DFT results

Q: What does LAK on r2SCAN geometries give for an O atom (bonded to 2 Ga and 1 Zn; 2.73 Å from the defect) at an O vacancy holding one H (charge -1; as H on metal; the missing O was bonded to 1 In, 2 Ga and 1 Zn; nearest metals Ga at 1.9 Å, Ga at 2.2 Å, In at 2.3 Å, Ga at 2.9 Å and Zn at 3.0 Å) in amorphous InGaZnO4 with a low mass density of 4.75 g cm⁻³ (remark: such values missed their lab check; a learned potential made the glass; metals trap two of the electrons, and in HSE06 such forms are almost never as stable as charge +1)?
A: The ¹⁷O quadrupolar coupling constant C_Q is 5.06 MHz.

Q: What does HSE06 on r2SCAN geometries give for an O atom (bonded to 1 In and 4 Zn; 2.79 Å from the defect) at an O vacancy holding two H (charge 0; as two H on metals; the missing O was bonded to 1 In and 3 Zn; nearest metals Zn at 1.9 Å, Zn at 2.1 Å, Zn at 2.2 Å, In at 2.3 Å and Zn at 3.0 Å) in indium zinc oxide (amorphous, 1 In per 3 Zn) (remark: such values missed their lab check; a learned potential made the glass; the sign means little, as η is near 1)?
A: The ¹⁷O quadrupolar coupling constant C_Q is 1.82 MHz.

Task: estimate the LAK on r2SCAN geometries result for an O atom (bonded to 2 In, 1 Ga and 1 Zn; to 1 In, 1 Ga and 1 Zn without the defect; 2.70 Å from the defect) at interstitial H (charge -1; as H on metal; nearest metals In at 1.7 Å, In at 2.0 Å, Ga at 2.6 Å, Ga at 2.7 Å and Ga at 3.5 Å) in amorphous In-Ga-Zn-O (In:Ga:Zn = 3:2:1) (remark: such values missed their lab check; a learned potential made the glass; usually not the lowest form at this charge).
Answer: ¹⁷O quadrupolar coupling constant C_Q -3.77 MHz

Task: estimate the LAK on r2SCAN geometries result for an O atom (of a hydroxyl; neighbours Ga at 1.86 Å (which has 4 O), Zn at 1.99 Å (4 O); H at 0.984 Å; 0.98 Å from the defect) at interstitial H (charge -1; as a hydroxyl; nearest metals Ga at 2.4 Å, Zn at 2.5 Å, Zn at 2.5 Å, Ga at 2.8 Å and In at 3.0 Å) in amorphous In-Ga-Zn-O (In:Ga:Zn = 1:4:1) (remark: such values missed their lab check; a learned potential made the glass; it may ionize in a larger cell; metals trap two of the electrons, and in HSE06 such forms are almost never as stable as charge +1).
Answer: ¹⁷O quadrupolar coupling constant C_Q 6.60 MHz and EFG asymmetry parameter η 0.74

Q: What does LAK on r2SCAN geometries give for an O atom (bonded to 2 Ga and 1 Zn; 2.61 Å from the defect) at interstitial H (charge -1; as a hydroxyl; nearest metals Zn at 2.3 Å, Ga at 2.4 Å, Zn at 2.9 Å, In at 2.9 Å and Ga at 3.0 Å) in amorphous In-Ga-Zn-O (In:Ga:Zn = 1:2:1) (remark: such values missed their lab check; a learned potential made the glass; metals trap two of the electrons, and in HSE06 such forms are almost never as stable as charge +1; includes a lasting rearrangement of the glass)?
A: The ¹⁷O quadrupolar coupling constant C_Q is 4.74 MHz.

Task: estimate the r2SCAN result for an O atom (bonded to 3 In and 1 Zn; 3.97 Å from the defect) at interstitial H (charge +1; as a hydroxyl; nearest metals Zn at 2.4 Å, Zn at 2.5 Å, In at 2.8 Å, Ga at 3.0 Å and In at 3.1 Å) in amorphous In-Ga-Zn-O (In:Ga:Zn = 2:1:2) (remark: such values missed their lab check; a learned potential made the glass).
Answer: ¹⁷O quadrupolar coupling constant C_Q -1.49 MHz and EFG asymmetry parameter η 0.55

Task: estimate the HSE06 on r2SCAN geometries result for an O atom (bonded to 1 In and 3 Zn at 1.97 to 2.25 Å) in amorphous In-Ga-Zn-O (In:Ga:Zn = 1:1:2) (undefected host, quenched structure no. 3) (remark: such values missed their lab check; a learned potential made the glass).
Answer: ¹⁷O quadrupolar coupling constant C_Q -4.91 MHz

Task: estimate the HSE06 on r2SCAN geometries result for an O atom (bonded to 2 In and 2 Zn; 3.17 Å from the defect) at an O vacancy holding one H (charge +1; as H on metal; the missing O was bonded to 2 In and 2 Zn; nearest metals Zn at 2.0 Å, In at 2.2 Å, In at 2.2 Å, Zn at 2.5 Å and Zn at 3.5 Å) in amorphous In-Ga-Zn-O (In:Ga:Zn = 2:1:1) (remark: such values missed their lab check; a learned potential made the glass).
Answer: ¹⁷O quadrupolar coupling constant C_Q 1.28 MHz

Q: What does r2SCAN give for an O atom (bonded to 3 In and 1 Ga; 3.84 Å from the defect) at interstitial H (charge +1; as a hydroxyl; nearest metals In at 2.6 Å, In at 2.7 Å, Ga at 2.8 Å, In at 2.8 Å and Ga at 2.9 Å) in indium gallium oxide (amorphous, 1 In per 1 Ga) (remark: such values missed their lab check; a learned potential made the glass)?
A: The ¹⁷O quadrupolar coupling constant C_Q is 2.41 MHz and the EFG asymmetry parameter η is 0.14.

Task: estimate the r2SCAN result for an O atom (bonded to 2 In and 2 Zn; 2.66 Å from the defect) at interstitial H (charge -1; as H on metal; nearest metals Zn at 1.6 Å, In at 2.3 Å, In at 2.5 Å, Zn at 2.8 Å and In at 3.1 Å) in indium zinc oxide (amorphous, 1 In per 2 Zn) (remark: such values missed their lab check; a learned potential made the glass; the structure isn't a minimum in HSE06; usually not the lowest form at this charge; includes a lasting rearrangement of the glass).
Answer: ¹⁷O quadrupolar coupling constant C_Q 5.80 MHz and EFG asymmetry parameter η 0.28

Q: What does r2SCAN give for an O atom (bonded to 1 In and 2 Ga; 3.16 Å from the defect) at an O vacancy (charge 0; the missing O was bonded to 2 In and 1 Ga; nearest metals Ga at 1.6 Å, In at 1.9 Å, In at 2.4 Å, Ga at 3.0 Å and Ga at 3.4 Å) in indium gallium oxide (amorphous, 1 In per 2 Ga) (remark: such values missed their lab check; a learned potential made the glass)?
A: The ¹⁷O quadrupolar coupling constant C_Q is 4.87 MHz and the EFG asymmetry parameter η is 0.45.

Task: estimate the r2SCAN with semicore states result for an O atom (bonded to 3 In and 1 Ga at 1.88 to 2.37 Å) in amorphous In-Ga-Zn-O (In:Ga:Zn = 2:3:1) (undefected host, quenched structure no. 2) (remark: such values missed their lab check; a learned potential made the glass).
Answer: ¹⁷O quadrupolar coupling constant C_Q -2.50 MHz

Q: What does HSE06 on r2SCAN geometries give for an O atom (bonded to 2 Ga and 1 Zn; 3.26 Å from the defect) at an O vacancy holding one H (charge +1; as H on metal; the missing O was bonded to 2 Ga and 1 Zn; nearest metals Ga at 1.9 Å, Zn at 1.9 Å, Ga at 2.4 Å, Ga at 3.7 Å and Zn at 3.9 Å) in amorphous In-Ga-Zn oxide (In:Ga:Zn = 1:3:2) (remark: such values missed their lab check; a learned potential made the glass)?
A: The ¹⁷O quadrupolar coupling constant C_Q is 5.48 MHz.

Q: What does LAK on r2SCAN geometries give for an O atom (bonded to 3 In and 1 Ga at 1.92 to 2.37 Å) in amorphous In-Ga-Zn-O (In:Ga:Zn = 2:2:1) (undefected host, quenched structure no. 4) (remark: such values missed their lab check; a learned potential made the glass)?
A: The ¹⁷O quadrupolar coupling constant C_Q is 2.51 MHz.

Task: estimate the LAK on r2SCAN geometries result for an O atom (bonded to 3 In and 1 Ga; 3.52 Å from the defect) at interstitial H (charge -1; as H on metal; nearest metals In at 1.9 Å, In at 2.2 Å, In at 2.5 Å, In at 2.6 Å and Zn at 3.2 Å) in amorphous In-Ga-Zn-O (In:Ga:Zn = 4:1:1) (remark: such values missed their lab check; a learned potential made the glass; usually not the lowest form at this charge; includes a lasting rearrangement of the glass).
Answer: ¹⁷O quadrupolar coupling constant C_Q 2.08 MHz

Task: estimate the r2SCAN result for an O atom (bonded to 4 In; 2.95 Å from the defect) at interstitial H (charge -1; as H on metal; nearest metals In at 1.8 Å, In at 2.1 Å, In at 3.1 Å, In at 3.5 Å and In at 3.7 Å) in amorphous In-Ga oxide (In:Ga = 3:1) (remark: such values missed their lab check; a learned potential made the glass; usually not the lowest form at this charge; the sign means little, as η is near 1).
Answer: ¹⁷O quadrupolar coupling constant C_Q 2.56 MHz and EFG asymmetry parameter η 0.92